Cd2 Hg1 S1 Se2 (I-4m2, #119)
functional: r2SCAN
formation energy: -0.60 eV per atom

Cd2 I1 P1 (P3m1, #156)
functional: PET-OMAD-S (machine-learned potential)
formation energy: -0.24 eV per atom